* bare Si0.5Ge0.5(100)-p(2×2) with asymmetric dimers, recoil ejection of Si from the surface, kick 25° from the outward normal at a random open azimuth to the Si atom, which has 3 Si-Ge bonds to the surface and lies 0.88 Å below the highest atom, 1.22 nm² cell at 0 K: PBEsol on r2SCAN geometries (remark: not checked against measurements) frozen-atom removal energy (to take neutral Si far away with every atom frozen) 6.21 eV
* Si(111), with one H on each top Si atom, then modified (H replaced by F: 0.9 per nm²), recoil ejection of F from the surface, kick along the outward normal to the F atom, which has 1 F-Si bond to the surface and is outermost, 1.15 nm² cell at 0 K: RPBE on r2SCAN geometries (remark: the same calculation in r2SCAN missed its lab check on differences between elements' cohesive energies) frozen-atom removal energy (to take neutral F far away with every atom frozen) 5.60 eV
* initially bare TiN(100), then modified (N replaced by 2 O: 1.4 per nm²), recoil ejection of O from the surface, kick along the outward normal to the O atom, which has 1 O-Ti bond to the surface and is outermost, 0.71 nm² cell at 0 K: r2SCAN (remark: not checked against measurements) frozen-atom removal energy (to take neutral O far away with every atom frozen) 7.50 eV
* alpha-cristobalite SiO2 (101) (fluorine coverage: 4.9 atoms/nm²), recoil ejection of SiF from the surface, kick along the outward normal to the group SiF as a whole, which has 3 Si-O bonds to the surface and whose Si lies 1.45 Å below the highest atom, 1.63 nm² cell at 0 K: PBEsol on r2SCAN geometries (remark: not checked against measurements) frozen-atom removal energy (to take neutral SiF far away with every atom frozen) 16.26 eV
* bare β-Si3N4(10-10), recoil ejection of N from the surface, kick along the outward normal to the N atom, which has 2 N-Si bonds to the surface and is outermost, 1.32 nm² cell at 0 K: r2SCAN (remark: not checked against measurements) frozen-atom removal energy (to take neutral N far away with every atom frozen) 7.93 eV
* pristine (10-10) facet of AlN, recoil ejection of N from the surface, kick 25° from the outward normal at a random open azimuth to the N atom, which has 3 N-Al bonds to the surface and is outermost, 0.93 nm² cell at 0 K: r2SCAN (remark: not checked against measurements) frozen-atom removal energy (to take neutral N far away with every atom frozen) 8.98 eV